According to HSE06-D3(BJ), the band of the symmetric Mo-F stretch of F bonded to Mo (mixed with the Al-O stretch of O bonded to three Al and Mo; one mode per cell) at the reacting site after the step MoF6 → MoF5* + F* on pristine (0001) facet of alpha-Al₂O₃ (cell covering 1.4 square nanometres) (remark: the product may have lower forms) has a mean bond distance of the stretching bonds of 1.831 Å. According to a collision-limit estimate on CCSD(T)//PBE0-D3(BJ), the gas-phase reaction Ru(CO)4 → Ru(CO)3 + CO (remark: not checked against measurements) has a log10 k∞ (s⁻¹), upper bound, 200 °C of 0.2. According to HSE06+D3(BJ), an O vacancy near the interface of an amorphous SiO₂ layer on a MoS₂ monolayer (4.5 Å into the amorphous SiO2 from interface 1, total charge 0, reaction: Si-Si + a free H atom → Si• + H-Si, or a bridge of H) (remark: one path at one site in one model; may include a change elsewhere in the stack; not checked against measurements) has a transition-state energy relative to the neutral site plus a free H atom of 0.04 eV and a relative energy of the final state, neutral site plus free H atom as reference of -0.72 eV. According to r2SCAN on PBEsol geometries, a random distribution of Ar on the Al sublattice of aluminium in Fm3̄m, cubic (c = 5.8/100 per lattice site) (remark: the lattice partly rebuilt itself on relaxing; a cell changed shape, which a film might not allow) has an approx. Al share of PDOS(EF) of 98 % and an approx. Ar share of PDOS(EF) of 2 %. According to r²SCAN, Rh on Hf's site in HfZrO4 in Pc (net spin 1 μB at charge -2 and 0 μB at charge -3, in a metastable form at charge -3) (remark: a lower electronic state was found; such energies were too low in their lab check) has a vertical absorption energy for exciting an electron from the defect at charge -3 to the conduction band of 1.98 eV. According to r2SCAN+rVV10, a neutral In atom on Si's site in Si(001)-(2×1):H at −1.5% in-plane strain (calculated in a cell of 2.29 square nanometers) has a mean length of the In atom's bonds to the host (in the top atomic layer) of 2.65 Å, a mean length of the In atom's bonds to the host (in the second atomic layer) of 2.57 Å, a mean length of the In atom's bonds to the host (in the third atomic layer (between the dimer rows)) of 2.55 Å, a mean length of the In atom's bonds to the host (in the third atomic layer (under a dimer row)) of 2.54 Å, a mean length of the In atom's bonds to the host (in the fourth atomic layer (between the dimer rows)) of 2.54 Å and a mean length of the In atom's bonds to the host (in the fourth atomic layer (under a dimer row)) of 2.50 Å. At the HISS level, H_i in amorphous InGaZnO₄ with a low mass density of 4.75 g/cm³ (EF at CBM, ½H₂ as reference state, 168-atom structure no. 3) (remark: a learned potential made the glass; not checked against measurements) shows a formation energy of a hydroxyl with two nearby trapped electrons at the most stable site in charge state -1 of -0.38 eV. According to PBEsol on r2SCAN geometries, an extra Ir atom in amorphous Si4O5N2 (mean over cells' lowest sites) (remark: not checked against measurements; a learned potential made the glass) has a (-/0) charge transition level above the VBM of 2.24 eV. At the r2SCAN+rVV10 level, diffusion of the interstitial H in bulk NiAl (remark: the same calculation in r2SCAN missed its lab check) shows an Em of 0.56 eV. At the r²SCAN level, an In atom (bonded to 4 O; to 5 O without the defect; 2.73 Å from the defect) at interstitial H (charge -1; as a hydroxyl; nearest metals In at 2.6 Å, In at 2.7 Å, In at 2.7 Å, In at 2.8 Å and In at 2.9 Å) in amorphous In₂O₃ (remark: not checked against measurements; a learned potential made the glass; it may ionize in a larger cell; metals trap two of the electrons, and in HSE06 such forms are almost never as stable as charge +1; includes a lasting rearrangement of the glass; without the cell's charged background, about 0.2 eV higher per unit of positive charge; with the core hole its sign may differ) shows an initial-state chemical shift of the In 1s binding energy from its mean in the defect-free film of 0.39 eV and an initial-state chemical shift of the In 1s XPS binding energy from the same atom's defect-free value of 0.04 eV. According to r2SCAN+rVV10, the reaction Sn-O-H* + GaMe3 → Sn-O-GaMe2* + CH4 (next cycle's ligand exchange; following O-H* + SnCl4 → O-SnCl3* + HCl and then O-SnCl3* + H2O → O-SnCl2(OH)* + HCl and then O-SnCl2(OH)* + H2O → O-SnCl(OH)2* + HCl and then O-SnCl(OH)2* + H2O → O-Sn(OH)3* + HCl; the grafted Sn is bonded to one O and one OH of the surface) on α-cristobalite SiO₂(101) with a single-silanol density of 4.9 nm⁻² (calculated in a cell of 1.63 square nanometers) (remark: the starting surface has a lower form) has a vacuum-aligned highest occupied eigenvalue of the initial slab of -7.86 eV, a lowest unoccupied orbital energy of the unreacted slab on the vacuum scale of -2.91 eV and a Δμz per cell at the TS relative to the surface before reaction (z along the outward normal) of 0.06 e Å. At the RPBE + harmonic transition-state theory on rescaled r2SCAN geometries and vibrations level, interstitial F (Fᵢ) diffusion in N₃Ta₄ in I4/mmm, tetragonal (kick-out of N by F, fastest direction, nearly isotropic, 1 bar each of HF and H₂, dilute limit, no compound formation) (remark: not checked against measurements) shows a log₁₀ of the permeability Φ (atoms m⁻¹ s⁻¹) at 100 °C of -57.0, a log₁₀ of the permeability Φ (atoms m⁻¹ s⁻¹) at 400 °C of -23.7 and a log₁₀ of the permeability Φ (atoms m⁻¹ s⁻¹) at 800 °C of -8.1. According to r²SCAN, an O atom (bonded to 4 Zn; 3.96 Å from the defect) at an O vacancy (charge 0; the missing O was bonded to 5 Zn; nearest metals Zn at 1.9 Å, Zn at 2.0 Å, Zn at 2.1 Å, Zn at 2.4 Å and Zn at 2.6 Å) in amorphous gallium-zinc oxide (1:5 Ga:Zn) (remark: not checked against measurements; a learned potential made the glass; with the core hole its sign may differ) has an initial-state chemical shift of the O 1s binding energy from its mean in the defect-free film of 0.28 eV and an initial-state chemical shift of the O 1s XPS binding energy from the same atom's defect-free value of -0.07 eV. At the r²SCAN level, an O atom (bonded to 3 Ga; 2.71 Å from the defect) at an O vacancy holding one H (charge +1; as H on metal; the missing O was bonded to 3 Ga; nearest metals Ga at 1.9 Å, Ga at 2.1 Å, Ga at 2.1 Å, Ga at 3.0 Å and Ga at 3.2 Å) in amorphous Ga₂O₃ (remark: such values missed their lab check; a learned potential made the glass) shows a C_Q (e²qQ/h) of ¹⁷O of 6.36 MHz and an electric field gradient asymmetry parameter of 0.31. According to r2SCAN+rVV10, cubic rocksalt (B1) AlN with indium and lanthanum substituting 4.17% and 4.17% of the cations, respectively (zero external stress, random alloy modelled by one Al₄₄In₂La₂N₄₈ SQS) has an effective coordination number of nitrogen of 5.5 and a mean bond distance of N to its bonded neighbours of 2.045 Å. According to HSE06, a Si dangling bond with three C back bonds near the interface of SiO₂ on 4H-SiC{0001} polar faces (0.8 Å into the 4H-SiC from interface 1, the Si face, (0001), of 4H-SiC against SiO2, total charge +1, reaction: Si-F → bare Si + F in a nearby bond) (remark: one path at one site in one model; the bonds that change differ from those named; an end point may not be fully relaxed; not checked against measurements) has an activation energy of the reverse reaction of 1.95 eV. At the r2SCAN+rVV10 level, EtSH adsorbed on β-Si3N4(10-10) with 4.5 NH2 and 4.5 NH per nm² (adsorbed as the whole molecule, 0.76 per square nanometre) shows a Bader charge on the adsorbate (net, positive for electron loss) of -0.01 e and a shift in the local vacuum level above the surface upon adsorption of 0.13 eV. At the rev-vdW-DF2//r2SCAN+rVV10 level, the reaction O(surface) + H2S(g) → S(surface) + H2O(g) on initially bare rutile SnO2(110), after replacing 2.3 O per nm² by S (simulation cell with a 1.29 nm² cross-section parallel to the surface) (remark: not checked against measurements; sensitive to the slab's thickness) shows an integral reaction energy at this coverage, averaged from zero coverage of -0.62 eV and an average reaction energy from 1.6 per nm² to this coverage of -0.54 eV. At the PBEsol level, a 3-atom Bi cluster on bare RuO2(110) (lowest flat-lying form) (remark: the slab's magnetism may be an artefact) shows a shortest Bi-Bi bond length in the cluster of 3.10 Å, a distance to the nearest surface O atom of 2.17 Å, a net Bader charge of the cluster of 2.15 e, a net spin magnetization of the cluster by Hirshfeld partitioning of 0.0 μ_B and a cluster/support interaction energy with the isolated cluster kept at its adsorbed geometry (positive for attraction) of 4.84 eV. According to HSE06 on r2SCAN geometries, an In atom (bonded to 5 O and 1 H; to 6 O without the defect; 2.05 Å from the defect) at an O vacancy holding one H (charge +1; as H on metal; the missing O was bonded to 2 In and 2 Ga; nearest metals Ga at 1.6 Å, In at 2.2 Å, In at 2.3 Å, Ga at 2.6 Å and Ga at 3.6 Å) in amorphous indium-gallium oxide (1:1 In:Ga) (remark: such values missed their lab check, which had only other elements; a learned potential made the glass) has a ¹¹⁵In quadrupole coupling C_Q (eQV_zz/h) of -259 MHz. At the PBEsol level, NbOI₂-type NbOClBr monolayer, Cl/Br bridge-ordered, metals dimerized across Cl (in a form with the cell's two metals shifted opposite ways, on its own relaxed lattice) (remark: not checked against measurements) shows a relative energy vs. the polar state of 4.4 meV per 8-atom cell. At the r²SCAN level, magnesium aluminum oxide in Fd3̄m, cubic (spinel type) shows a unit cell dimension a of 8.077 Å. Experiment gives MgAl2O4 (Fd-3m) a = 8.09 Å. At the RPBE on r2SCAN geometries level, La solute in molybdenum in Im3̄m, cubic (remark: the same calculation in r2SCAN missed its lab check on differences between solutes) shows an equilibrium activation energy for diffusion by the vacancy mechanism, relative to its most stable site of 3.59 eV. According to r2SCAN+rVV10, S adsorbed on clean Nb(110), coverage 19.6 nm⁻² (simulation cell with a 0.92 nm² cross-section parallel to the surface) (remark: a rebuilt layer, which a real surface needn't reach) has a Q_Bader (mean, before modification) of surface Nb that ends up bonded to 2 added S of 0.00 e, a Q_Bader (mean, after modification) of surface Nb bonded to 2 added S of 0.37 e, an initial mean bond distance to back-bonded Nb neighbours, intact bonds, for surface Nb that takes up 2 added S of 2.849 Å and a mean interatomic distance along intact Nb–Nb back bonds in the modified surface, for surface Nb binding 2 added S of 2.994 Å. At the rev-vdW-DF2 with HSE06 band edges level, interstitial Ti in HfSiO4 in I41/amd (with the pure elements as reservoirs) (remark: a lower state may be missing; not checked against measurements) shows an energy of defect formation with the Fermi level at the gap centre of 2.60 eV and a most stable charge state with the Fermi level at midgap of 2 e. According to PBEsol, Zr adatom at a close-packed V(110) step (remark: the same calculation in r2SCAN+rVV10 missed its lab check on barriers) has a migration barrier on the upper terrace, by hopping of 0.106 eV, a diffusion barrier for hopping along the lower step edge of 0.205 eV, an E_hop for descent over the step (from the upper edge) of 1.214 eV, an excess energy of the hop-down transition state over the terrace-hop transition state of 1.257 eV, a downhill exchange barrier at the step, from the upper edge of 0.351 eV and an Ehrlich–Schwoebel barrier for exchange (step-descent saddle energy minus terrace saddle energy) of 0.394 eV. At the r2SCAN on r2SCAN+rVV10 geometries level, an O atom (in CHO2; bonded to C, and to Hf of the surface; one of 2 alike) of reacted HCOOH (split into CHO2 (on Hf) and H (on O)) on amorphous HfO₂ bearing 6.7 fluorine atoms per square nanometer (adsorbate coverage of 0.84 per nm²) (remark: one small patch, and a learned potential made the glass; the surface is metastable, as it has a lower form; other products may be lower) shows a Q_Bader of O (ground state) of -1.26 e, a Bader charge of O with the core hole (hole charge included) of -0.73 e, a change in adsorbate Bader electron population from the ground state to the core-hole state (overestimates electron transfer) of 0.18 and an initial-state O 1s CLS range over like atoms (max − min) of 0.08 eV. At the r2SCAN+rVV10 level, the etch step (*Ge)2(*GeH)Ge(OCH3) + H2O(g) → (*Ge)2Ge(OCH3)(OH) + *GeH2 (H2O breaking the Ge-Ge dimer bond) on H/Ge(100)-(2×1) with H-Ge-Ge-H dimers (computational cell spanning 1.28 nm² in the surface plane) (remark: this method missed its lab check on barriers) shows an activation energy from the adsorbed state of 1.28 eV, a TS energy relative to isolated reactants of 0.84 eV and an activation energy of the reverse reaction of 1.02 eV. According to DD-r2SCAN, substitutional Na on the Ca site in cubic calcium difluoride (net spin moment: 2 μB for charge +1, 1 μB for charge 0) has a mass-weighted lattice relaxation ΔQ between the +1 and 0 charge states of 4.55 amu^½ Å and a maximum atomic displacement between charge states +1 and 0 of 0.61 Å. According to r2SCAN ΔSCF, the H-Sc pair (Hᵢ–Sc_Al) in wurtzite aluminium nitride (charge -1, atom: N with 3 Al at 1.83 to 1.88 Å and 1 Sc at 2.07 Å, 2.1 Å from the defect) (remark: such values missed their lab check) has a N 1s BE shift vs. pristine crystal of -1.22 eV, a N 1s BE shift due to initial-state effects, relative to the perfect lattice of -1.08 eV and a final-state contribution to the N 1s core-level shift relative to the perfect crystal of -0.14 eV. According to HSE06 on r2SCAN+rVV10 geometries, cubic rocksalt (B1) Al₀.₇₅Sc₀.₂₅N with magnesium and silicon substituting 2.08% and 2.08% of the cations, respectively (zero external stress, random alloy modelled by one Al₃₄Sc₁₂SiMgN₄₈ SQS) (remark: not checked against measurements) has a valence band edge relative to the wurtzite VBM, with levels aligned at the anions of 1.02 eV and a CBM offset from the wurtzite phase with alignment at the anions of -0.74 eV. At the ωB97X-D3(BJ) level, the Rh(CH₂CHCH₂)₃ + Si₂Cl₆ → Rh(CH₂CHCH₂)₂(SiCl₃) + SiCl₃CH₂CHCH₂ silylation transition state in the gas phase (via the spin-singlet route) shows an interatomic distance R(Si-C) of the incipient bond of 1.88 Å and a BO_Mayer(Si–C) of the forming bond of 1.05.